DFT results

Compound  Space group  Case  Functional  Remark  Result
BN  P6$_3$mc, hexagonal  WZ, (0001)[1$\bar{1}$00] shear loading, other σ$_{ij}$ = 0  r2SCAN  -  lowest phonon frequency (over a small supercell's wavevectors without the translations, negative if imaginary, at 17.5% shear strain) 8.12 THz; lowest phonon frequency (over a small supercell's wavevectors without the translations, negative if imaginary, at 24.5% shear strain) 6.12 THz
palladium silicide Pd$_2$Si  P$\bar{6}$2m, hexagonal  Fe$_2$P-type, uniaxial tension along [0001], other stress components relaxed  r2SCAN  -  lowest phonon frequency (over a small supercell's wavevectors without the translations, negative if imaginary, at 10% tensile strain) 1.00 THz
Ru  Fm$\bar{3}$m, cubic  uniaxial strain ⊥ (100), zero transverse strain  r2SCAN  run without spin, though a magnetic state lies lower at the highest stress  lowest phonon frequency (over a small supercell's wavevectors without the translations, negative if imaginary, at 6% tensile strain) 1.76 THz